Computed values

| Crystal | Space group | System | Functional | Static dielectric constant |
|---|---|---|---|---|
| RbYIn2I6 | R3 | - | DFT (r2SCAN) | 11.6 |
| rhombohedral MgZn2In2O6 (magnesium zinc indium oxide) | R3m | - | DFT (r2SCAN) | 12.1 |
| monoclinic CaAl2O4 (calcium aluminum oxide) | P21/m | - | r²SCAN+D3(BJ) | 9.6 |
| ScZn2SbSO5 | P1 | - | DFT (PBEsol) | 19.3 |
| orthorhombic Ge2N2O | Cmc21 | +1.6% (001) biaxial strain, out-of-plane dimension fixed | DFT (PBEsol) | 7.7 |
| orthorhombic Li3PSe4 | Pmn21 | pressurized to 1.5 GPa | DFT (r2SCAN) | 6.6 |
| SrCaNI | P-3m1 | -1% biaxial strain in the (0001) plane | DFT (r2SCAN) | 13.7 |
| trigonal ScCu2AlO4 (scandium copper aluminum oxide) | P-3m1 | - | r²SCAN+D3(BJ)-ATM | 10.7 |